First-principles data

With DFT (LDA), we obtain for Pb₂ZrNbO₆ (Fm3̄m, #225) (remark: doubtful: it includes the strain energy of another functional's geometry) a formation energy referenced to the Pm3̄m phases of PbNbO₃ and PbZrO₃ of 9.141 meV atom⁻¹.